| Crystal | System | Theory | Remark | Result |
|---|---|---|---|---|
| monoclinic HfO2 (P21/c) with uncompensated O vacancies on 3.12% of O sites | clamped to the polar phase's (111) plane at -2% biaxial strain, in its own lowest orientation, Hf32O62 cell | HSE06 on r2SCAN+rVV10 geometries | not checked against measurements; the monoclinic phase is strongly distorted | highest occupied state relative to that of the polar Pca2_1 film (anion alignment) 0.43 eV; conduction-band offset relative to the polar Pca21 film (anion-aligned) 0.28 eV |
| CHCHCHCHC/TiSi(210) (Si termination, lattice parameters b < c < a) | - | rev-vdW-DF2 | - | q_Bader(ads) -2.50 e; work function change upon adsorption at one adsorbate per 0.97 nm² -0.26 eV; wavenumber of the stiffest harmonic adsorbate mode 3059 cm⁻¹ |
| monoclinic (P21/c) Hf0.5Zr0.5O2 with Y on 12.5% of the cation sites and compensating vacancies on 3.12% of the O sites | clamped to the polar phase's (001) plane at 0% biaxial strain, in its own lowest orientation, one quasi-random Hf14Zr14Y4O62 cell | DFT (PBEsol) | not checked against measurements | orientationally averaged static dielectric constant, clamped cell 18.9; strain-clamped static relative permittivity normal to the film, longest cell axis out of plane and unique twofold axis in plane 16.5; orientationally averaged ε_∞ 4.98; lowest principal low-frequency permittivity at constant strain, electronic plus ionic 16.3; intermediate principal component of the static permittivity tensor (clamped) 19.8; maximum principal value of the clamped static dielectric tensor (constant strain) 20.7 |
| adsorbed HCOOH on rutile TiO2(110) after chlorination to 2.6 terminal plus 2.6 bridging Cl per nm² | coverage 0.87 per nm², intact | r2SCAN+rVV10 | - | deformation energy of the substrate 0.43 eV; adsorbate contribution to the deformation energy 0.19 eV; interaction energy (E_int) of the distorted fragments, adsorbate and surface -2.12 eV; adsorption energy contribution from nonlocal vdW correlation -0.29 eV; adsorption-induced change in zero-point energy 0.05 eV; maximum adsorbate vibrational wavenumber (harmonic approximation) 3103 cm⁻¹ |
| gas-phase reaction Nb(NtBu)(OiPr)3 → Nb(NtBu)(OiPr)2 + OiPr | - | PBE0-D3(BJ) | - | length of the Nb-O bond to the dissociating ligand before dissociation 1.897 Å; total bond order to the leaving ligand (Wiberg-Mayer analysis) 0.91; compliance-based force constant of the bond that breaks 359 N/m; net Bader charge on the leaving group in the reactant -0.60 e; electronic dissociation energy to unrelaxed fragments 475 kJ/mol |
| the Σ7 (321)[-111] symmetric tilt grain boundary in bcc Mo | - | DFT (r2SCAN) | this method missed its lab check | GBE 1.988 J/m2; area-normalized excess volume 0.24 Å |
| Pt(MeCp)Me3 adsorbed on bare TiN(111), ending in Ti | coverage 1.08 per nm², reacted: split into PtC7H10 (on Ti) and 2 × CH3 (on Ti), 4 Pt-C bonds opened | vdW-DF2 | the same calculation in r2SCAN+rVV10 missed its lab check; other products may be lower | reactive adsorption energy relative to the gas-phase molecule (negative = exothermic) -6.06 eV |
| one NO molecule on free-standing monolayer h-BN with a triangular nine-atom hole (six B and three N) whose 9 rim atoms each carry one H | in its physisorption well on the way in | r2SCAN+rVV10 | - | theoretical band gap at Γ for a periodic sheet of 96 atoms 1.06 eV |
| one H2O molecule incorporated in a-InGaZnO4 (intact or as two OH groups) | at a site beside a void where it rests at charge 0 as two hydroxyls, with O bonded to Zn at 2.03 Å, Zn at 2.20 Å, In at 2.29 Å, and O bonded to In at 2.18 Å, In at 2.19 Å, Fermi level at the conduction band minimum, against water vapour | DFT (r2SCAN) | a learned potential made the glass; not checked against measurements, and a related check on crystals missed; without dispersion; one site in one model | charged-state formation energy (q = 0) -1.47 eV |
| LiF(100) facet | ligand transfer F* + Al(CH3)3 → CH3* + AlF(CH3)2, which hands CH3 to a top Li atom (originally bonded to 5 F), 1.18 nm² cell | rev-vdW-DF2//r2SCAN+rVV10 | r2SCAN+rVV10 missed its lab check on barriers; a lower path may exist; no saddle was found; the ligand ends on another atom | intrinsic activation energy (relative to the adsorbed reactant) 2.44 eV |
| solid Co(C7H10N2)2(C8H5F3NO)2 (C7H10N2 has SMILES CN(C)c1ccncc1, C8H5F3NO has SMILES [O-]C(=Cc1ccccn1)C(F)(F)F) | molecular crystal, space group P-1, 1 formula unit per primitive cell | rev-vdW-DF2 | this method missed its lab check on differences between like compounds; probably too high, as the crystal has no thermal expansion or disorder; a free molecule has an imaginary mode; a very soft mode may overstate the entropy and pressure | subl. entropy (298 K, 1 bar) 325 J/(mol K) |
| In-Ga-Zn oxide (amorphous, 2:1:1 metal atomic ratio) | O atom (bonded to 2 In, 1 Ga and 1 Zn; 3.51 Å from the defect) at an O vacancy (charge 0; the missing O was bonded to 3 In and 1 Zn; nearest metals Zn at 1.7 Å, In at 1.8 Å, In at 2.2 Å, In at 2.6 Å and Zn at 3.5 Å) | DFT (r2SCAN) | such values missed their lab check; a learned potential made the glass | ¹⁷O QCC (C_Q) 2.35 MHz; asymmetry parameter of the nuclear quadrupole interaction 0.61 |
| gaseous [(InF3)2]⁻ | doublet, rearranged, anion of: indium trifluoride dimer | ωB97X-D3(BJ) | - | minimum Hirshfeld charge on a single In atom 0.51 e; most positive In net atomic charge by Hirshfeld partitioning 0.72 e; minimum Hirshfeld charge on a single F atom -0.42 e; most positive F net atomic charge by Hirshfeld partitioning -0.32 e; lowest Hirshfeld spin population on a single In atom 0.02; maximum Hirshfeld net spin (α − β) at any one indium centre 0.73 |
| conversion of surface-bound WOF4 and SiH3 into surface-bound WOF3 and SiH3F on W(110) | - | harmonic transition-state theory on r2SCAN+rVV10//rev-vdW-DF2 | the same calculation in rev-vdW-DF2 missed its lab check on barriers | common logarithm of the rate constant of the forward reaction in s⁻¹ per site, at 200 °C and unit coverages 6.9; common logarithm of the rate constant of the forward reaction in s⁻¹ per site, at 300 °C and unit coverages 8.0; common logarithm of the rate constant of the forward reaction in s⁻¹ per site, at 400 °C and unit coverages 8.8; log10(k_rev/s⁻¹) at 300 °C, per site at unit coverages -2.2 |
| SiHBr_ads → SiH_ads + Br_ads on silicon-terminated tetragonal WSi2(112) | - | rev-vdW-DF2 | - | breaking Si-Br bond distance at the TS 2.40 Å; absolute value of the transition-state imaginary frequency, frozen slab 30 cm⁻¹; total net Bader charge of the adsorbed species in the TS geometry -0.19 e; E_ZPE(TS) − E_ZPE(IS) -0.01 eV |
| amorphous In-Zn-O with In:Zn = 1:3 | Zn atom (neighbours O at 1.93, 1.96, 2.16 and 2.30 Å; H at 1.63 Å; nearest metal Zn at 2.55 Å; 1.63 Å from the defect) at interstitial H (charge -1; as H on metal; nearest metals Zn at 1.6 Å, Zn at 1.8 Å, Zn at 1.8 Å, Zn at 2.5 Å and Zn at 3.3 Å) | DFT (r2SCAN) | such values missed their lab check; a learned potential made the glass; usually not the lowest form at this charge; the sign means little, as η is near 1 | ⁶⁷Zn quadrupole coupling C_Q (eQV_zz/h) 22.6 MHz; asymmetry parameter of the nuclear quadrupole interaction 0.98 |
| bare Si(100)-p(2×2) surface with asymmetric dimers | one impact of a neutral 25 eV Ar atom, incident along the normal, aimed at a point 0.1 Å from the middle of the widest gap between the top atoms, on a line that passes 2.00 Å from Si 1.4 Å below the top and 0.10 Å from Si 2.7 Å below the top, slab at 0 K, depths below the host's highest atom, negative above it | r2SCAN molecular dynamics | one trajectory, not a mean | kinetic energy of the target slab 1.2 fs into the simulation 0.00 eV; kinetic energy of the target slab 7.1 fs into the simulation 0.00 eV; kinetic energy of the target slab 13 fs into the simulation 0.00 eV; kinetic energy of the target slab 19 fs into the simulation 0.02 eV; kinetic energy of the target slab 25.3 fs into the simulation 0.17 eV; kinetic energy of the target slab 32.4 fs into the simulation 1.62 eV |
| gaseous MoI5 | name: molybdenum pentaiodide | r2SCAN-D4//ωB97X-D3(BJ) | not checked against measurements | vertical ionization energy 7.71 eV; adiabatic electron affinity (AEA) 3.92 eV |
| sapphire (Al2O3) | substitutional Se impurity at the O site, neutral, averaged over directions | HSE06 (partly with r2SCAN force constants) + T-matrix and Boltzmann transport | the same calculation in r2SCAN missed its lab check | lattice thermal conductivity κ_L (300 K, 1e17 defects/cm³) 37.3 W/mK; κ_lat(300 K) at a defect concentration of 1×10¹⁸ cm⁻³ 37.1 W/mK; phononic thermal conductivity at room temperature with 1 × 10¹⁹ defects per cubic centimetre 35.4 W/mK; lattice contribution to the thermal conductivity at room temperature with 1 × 10²⁰ defects per cm³ 26.7 W/mK; κ_ph (T = 300 K, n_def = 1 × 10²¹ cm⁻³) 13.2 W/mK |
| penetration of atomic oxygen into the silicon-terminated (011) surface of IrSi | axes b < a < c, 1.3 O atoms/nm², from its most stable site on the surface to that up to 2.15 Å deep | RPBE on rescaled rev-vdW-DF2 geometries | not checked against measurements | effective barrier for the overall process, ZPE not included 2.81 eV |
| OH-terminated amorphous SiO2 (4.1 OH nm⁻²) | MoO2Cl2 adsorbed on a full inhibitor layer of dichlorodimethylsilane (bound by SiMe2Cl2 + H* → SiC2H6Cl* + HCl; 2.8 per nm²), 1.45 nm² cell | HSE06-D3(BJ)//r2SCAN+rVV10 | not checked against measurements; one patch of a glass that a learned potential made; the slab has a lower form | molecular adsorption energy (negative if bound) -0.57 eV |
| AsGa | substitutional Ti impurity at the Ga site, charge +1, no free-carrier scattering | HSE06 (partly with r2SCAN force constants) + T-matrix and Boltzmann transport | the same calculation in r2SCAN missed its lab check on dopants that give free carriers; the defect's scattering is probably a little low; from a small supercell, whose images affect the defect strongly | lattice thermal conductivity κ_L (300 K, 1e17 defects/cm³) 46.2 W/mK; κ_lat(300 K) at a defect concentration of 1×10¹⁸ cm⁻³ 45.8 W/mK; phononic thermal conductivity at room temperature with 1 × 10¹⁹ defects per cubic centimetre 42.9 W/mK; lattice contribution to the thermal conductivity at room temperature with 1 × 10²⁰ defects per cm³ 29.3 W/mK; κ_ph (T = 300 K, n_def = 1 × 10²¹ cm⁻³) 12.1 W/mK |
| the aqueous cleavage of the Zn-O bond of Zn(OH)(H2O)2-OSn(OH)3 (a cluster model of an oxide of In, Ga, Zn or Sn, such as IGZO or ITO) by H2O2 (keeping its O-O bond) | 3 further explicit waters, etchant at 1 mol/L, a path on which the metal first binds the new group | LC-ωPBE-D3(BJ)/SMD//B3LYP-D4 | this method missed its lab check; includes the metal's uptake of water; the metal may hold too few waters; forms with a further bridge, which can be much lower, were left out | G(reactant complex) − G(separated reactants) at 25 °C -65.1 kJ/mol; ΔG of TS1 for Zn-O bond formation at 25 °C with respect to the separate reactants -49.5 kJ/mol; relative free energy of the pre-cleavage intermediate carrying a new non-aqua ligand on the metal (25 °C, sum of isolated reactants set to zero) -54.0 kJ/mol; Gibbs energy of the second transition state relative to the separated reactants (2 Zn-O bonds break, 25 °C) -36.8 kJ/mol; free energy of the product complex with respect to the isolated reactants at 25 °C -45.3 kJ/mol |
| gas-phase dissociative electron attachment e⁻ + AlMe2(Me-amd) → AlMe2 + Me-amd⁻ | Me-amd: N,N'-dimethylacetamidinato | r2SCAN-D4//ωB97X-D3(BJ) | not checked against measurements | 0 K thermochemical limit for the reaction 3.31 eV |